{"formula": "zirconium oxide", "sg": "#29", "case": "P_O center, substitutional site 4a, first coordination shell 3 × Zr and 1 × O, average site-to-neighbour distance 2.23 Å", "xc": "HSE", "nearest-neighbour distance dNN of P (neighbour: Zr), charge -1 [Å]": 2.38, "off-centre displacement of the P atom at charge -1 [Å]": 0.64}